formula & space group & system & functional & remark & result \\
\hline
Mo impurity diffusion in bulk bcc-W & - & - & r2SCAN meta-GGA & this method missed its lab check & energy of substitutional Mo relative to the lowest-energy Mo configuration there 0.00 eV; ΔE(Mo_W–V_W) vs. the lowest-energy Mo configuration there 3.53 eV \\
clean Cu(111) & - & band of the antisymmetric Cu-O stretch of O bonded to three Cu (2 modes per cell) at the reacting site after the step MoO2Cl2 → MoOCl2* + O*, 0.9 nm² cell & GGA-PBEsol & such values missed their lab check in r2SCAN+rVV10; the product may have lower forms & intensity-weighted mean harmonic frequency 431 cm-1 \\
NiSi & Pnma & N–N complex, with each N sitting off-centre in its own Ni vacancy,, MnP type structure, 96-site supercell, 2.60 Å apart, on lattice sites 2.65 Å apart, sharing no host neighbours, one N beside 3 Si, one N beside 3 Si and 1 Ni & r2SCAN meta-GGA & not checked against measurements; may include binding to the vacancy beside N; the interaction reaches far, so further shells and periodic images may matter & binding energy E_b (positive values indicate an attractive interaction) 1.636 eV \\
monoclinic ZrO2 & - & Ta(Zr)–Mg(Zr) pair, charge -2, spin 1/2, about C1 symmetry, nucleus: Zr with 7 O at 2.07 to 2.26 Å, 3.47 Å from the atom with the most spin & HSE06 hybrid DFT & hardly checked against measurements for such a metal; the isotropic part is numerically unsure by about 3 MHz; the isotropic part lacks core polarization & ⁹¹Zr hyperfine interaction tensor eigenvalue closest to zero -4.88 MHz; ⁹¹Zr hyperfine interaction tensor eigenvalue of second-largest magnitude -5.26 MHz; ⁹¹Zr principal hyperfine coupling constant of largest magnitude -6.74 MHz \\